Calculated properties

Co (space group P63/mmc), B trapped at a vacancy, ferromagnetic
functional: r²SCAN on rescaled RPBE geometries
remark: not checked against measurements; this functional tends to overestimate metals' moments
base-10 logarithm of the number of vacancies per host atom needed to bind half of the boron atoms at 100 °C: -26.5
base-10 logarithm of the number of vacancies per host atom needed to bind half of the boron atoms at 400 °C: -15.5
base-10 logarithm of the number of vacancies per host atom needed to bind half of the boron atoms at 800 °C: -10.5

RhSi (space group Pnma, #62), B bound to the Rh vacancy
functional: PBEsol on rescaled r²SCAN geometries
remark: not checked against measurements
base-10 logarithm of the number of vacancies per host atom needed to bind half of the boron atoms at 100 °C: -7.8
base-10 logarithm of the number of vacancies per host atom needed to bind half of the boron atoms at 400 °C: -4.6
base-10 logarithm of the number of vacancies per host atom needed to bind half of the boron atoms at 800 °C: -3.2

TiSi₂ (space group Fddd, #70), B bound to the Si vacancy
functional: PBEsol on rescaled r²SCAN geometries
remark: not checked against measurements
base-10 logarithm of the number of vacancies per host atom needed to bind half of the boron atoms at 100 °C: -19.1
base-10 logarithm of the number of vacancies per host atom needed to bind half of the boron atoms at 400 °C: -10.9
base-10 logarithm of the number of vacancies per host atom needed to bind half of the boron atoms at 800 °C: -7.1

Al₃Sc (space group Pm-3m, #221), B bound to the Al vacancy
functional: PBEsol on rescaled r²SCAN geometries
remark: not checked against measurements
base-10 logarithm of the number of vacancies per host atom needed to bind half of the boron atoms at 100 °C: -13.7
base-10 logarithm of the number of vacancies per host atom needed to bind half of the boron atoms at 400 °C: -8.3
base-10 logarithm of the number of vacancies per host atom needed to bind half of the boron atoms at 800 °C: -5.8

TiC (space group Fm-3m, #225), B bound to the Ti vacancy
functional: r2SCAN
remark: not checked against measurements; the lone vacancy reconstructs, with host C displaced off the lattice sites
base-10 logarithm of the number of vacancies per host atom needed to bind half of the boron atoms at 100 °C: -42.3
base-10 logarithm of the number of vacancies per host atom needed to bind half of the boron atoms at 400 °C: -23.8
base-10 logarithm of the number of vacancies per host atom needed to bind half of the boron atoms at 800 °C: -15.2

TiN (space group Fm-3m, #225), B bound to the N vacancy
functional: r²SCAN+rVV10 on rescaled r²SCAN geometries
remark: not checked against measurements
base-10 logarithm of the number of vacancies per host atom needed to bind half of the boron atoms at 100 °C: -79.6
base-10 logarithm of the number of vacancies per host atom needed to bind half of the boron atoms at 400 °C: -43.9
base-10 logarithm of the number of vacancies per host atom needed to bind half of the boron atoms at 800 °C: -27.3

RuAl (space group Pm-3m), B trapped at a vacancy of Al
functional: RPBE on rescaled r²SCAN geometries
remark: not checked against measurements; the lone vacancy reconstructs, with one Ru atom moved from its own site to a site of Al
base-10 logarithm of the number of vacancies per host atom needed to bind half of the boron atoms at 100 °C: -32.4
base-10 logarithm of the number of vacancies per host atom needed to bind half of the boron atoms at 400 °C: -18.1
base-10 logarithm of the number of vacancies per host atom needed to bind half of the boron atoms at 800 °C: -11.5

CoAl (space group Pm-3m, #221), B bound to the Al vacancy
functional: PBEsol on rescaled r²SCAN geometries
remark: not checked against measurements; run without spin, though r2SCAN would give the crystal moments
base-10 logarithm of the number of vacancies per host atom needed to bind half of the boron atoms at 100 °C: -62.6
base-10 logarithm of the number of vacancies per host atom needed to bind half of the boron atoms at 400 °C: -35.3
base-10 logarithm of the number of vacancies per host atom needed to bind half of the boron atoms at 800 °C: -22.7

TaC (space group Fm-3m, #225), B bound to the Ta vacancy
functional: r2SCAN
remark: not checked against measurements
base-10 logarithm of the number of vacancies per host atom needed to bind half of the boron atoms at 100 °C: -43.6
base-10 logarithm of the number of vacancies per host atom needed to bind half of the boron atoms at 400 °C: -24.4
base-10 logarithm of the number of vacancies per host atom needed to bind half of the boron atoms at 800 °C: -15.5

TaN (space group P-6m2, #187), B bound to the Ta vacancy
functional: RPBE on rescaled r²SCAN geometries
remark: not checked against measurements
base-10 logarithm of the number of vacancies per host atom needed to bind half of the boron atoms at 100 °C: -47.4
base-10 logarithm of the number of vacancies per host atom needed to bind half of the boron atoms at 400 °C: -26.5
base-10 logarithm of the number of vacancies per host atom needed to bind half of the boron atoms at 800 °C: -16.8

Ti₂AlC (space group P6₃/mmc, #194), B bound to the Ti vacancy
functional: r2SCAN
remark: not checked against measurements; the lone vacancy reconstructs, with one Al atom moved from its own site to a site of Ti
base-10 logarithm of the number of vacancies per host atom needed to bind half of the boron atoms at 100 °C: -9.5
base-10 logarithm of the number of vacancies per host atom needed to bind half of the boron atoms at 400 °C: -5.0
base-10 logarithm of the number of vacancies per host atom needed to bind half of the boron atoms at 800 °C: -2.9

Ni₃Si (space group Pm-3m, #221), B bound to the Ni vacancy
functional: RPBE on rescaled r²SCAN geometries
remark: not checked against measurements
base-10 logarithm of the number of vacancies per host atom needed to bind half of the boron atoms at 100 °C: -18.2
base-10 logarithm of the number of vacancies per host atom needed to bind half of the boron atoms at 400 °C: -10.9
base-10 logarithm of the number of vacancies per host atom needed to bind half of the boron atoms at 800 °C: -7.6

RhAl (space group Pm-3m, #221), B bound to the Rh vacancy
functional: r2SCAN
remark: not checked against measurements
base-10 logarithm of the number of vacancies per host atom needed to bind half of the boron atoms at 100 °C: -20.7
base-10 logarithm of the number of vacancies per host atom needed to bind half of the boron atoms at 400 °C: -11.9
base-10 logarithm of the number of vacancies per host atom needed to bind half of the boron atoms at 800 °C: -7.9

WSi₂ (space group I4/mmm, #139), B bound to the Si vacancy
functional: r²SCAN+rVV10 on rescaled r²SCAN geometries
remark: not checked against measurements
base-10 logarithm of the number of vacancies per host atom needed to bind half of the boron atoms at 100 °C: -46.4
base-10 logarithm of the number of vacancies per host atom needed to bind half of the boron atoms at 400 °C: -26.1
base-10 logarithm of the number of vacancies per host atom needed to bind half of the boron atoms at 800 °C: -16.8

NiSi (space group Pnma, #62), B bound to the Ni vacancy
functional: RPBE on rescaled r²SCAN geometries
remark: not checked against measurements
base-10 logarithm of the number of vacancies per host atom needed to bind half of the boron atoms at 100 °C: -14.7
base-10 logarithm of the number of vacancies per host atom needed to bind half of the boron atoms at 400 °C: -8.2
base-10 logarithm of the number of vacancies per host atom needed to bind half of the boron atoms at 800 °C: -5.2

Ir (space group Fm-3m, #225), B bound to a monovacancy
functional: RPBE on rescaled r²SCAN geometries
remark: not checked against measurements
base-10 logarithm of the number of vacancies per host atom needed to bind half of the boron atoms at 100 °C: -13.9
base-10 logarithm of the number of vacancies per host atom needed to bind half of the boron atoms at 400 °C: -8.2
base-10 logarithm of the number of vacancies per host atom needed to bind half of the boron atoms at 800 °C: -5.6